{"formula": "NaAgGa₂O₄ (sodium silver gallium oxide)", "sg": "I-4", "xc": "r²SCAN", "electrons per atom (filled shells, Ag 4d)": 9.9, "band centre from the valence band top (filled shells, Ag 4d) [eV]": -1.69, "electrons per atom (filled shells, Ga 4s)": 0.5, "band centre from the valence band top (filled shells, Ga 4s) [eV]": -6.20, "electrons per atom (filled shells, Ga 4p)": 0.8, "band centre from the valence band top (filled shells, Ga 4p) [eV]": -3.95}
{"formula": "C₁₄H₁₀N₂O", "sg": "P2₁", "xc": "HSE06", "calculated band gap [eV]": 2.96}
{"formula": "Zr-In-Bi compound Zr₆InBi₂", "sg": "P-62m", "xc": "r²SCAN", "field gradient Vzz (In) [×10²¹ V/m²]": -9.15, "field gradient's asymmetry (In)": 0.00, "quadrupole coupling size (In) [MHz]": 171, "highest NQR line (In) [MHz]": 28.5, "field gradient Vzz (Bi) [×10²¹ V/m²]": 11.9, "field gradient's asymmetry (Bi)": 0.00}
{"formula": "Pd₆Sn₂Te (palladium tin telluride)", "sg": "P-62m", "xc": "r²SCAN", "remark": "metallic, and in good metals electrons carry most of the heat", "bulk over shear modulus": 3.77, "longitudinal sound speed [km/s]": 4.13, "transverse sound speed [km/s]": 1.83, "mean sound speed [km/s]": 2.06, "Debye temperature [K]": 237, "minimum lattice thermal conductivity [W/(m K)]": 0.65}
{"formula": "Tm-Au compound Tm₂Au", "sg": "Pnma", "xc": "r²SCAN", "electrons per atom (filled shells, Tm 5d)": 2.1, "band centre from the Fermi level (filled shells, Tm 5d) [eV]": -1.88, "electrons per atom (filled shells, Au 5d)": 9.4, "band centre from the Fermi level (filled shells, Au 5d) [eV]": -5.28}
{"formula": "Y4GeSe3", "sg": "I4/mmm", "xc": "r²SCAN", "interband ε2 (3 eV)": 6.7, "interband ε2 (5 eV)": 7.0}
{"formula": "ScTeSe", "sg": "Cmcm", "xc": "r²SCAN+rVV10", "bulk modulus [GPa]": 49}
{"formula": "RbTl2BiBr6", "sg": "R3", "xc": "r²SCAN+rVV10 shifted to the HSE06 gap", "refractive index at long wavelengths": 2.02, "electronic permittivity": 4.08, "refractive index at 589 nm": 2.11, "birefringence at long wavelengths": 0.031, "birefringence at 589 nm": 0.036, "Abbe number": 15}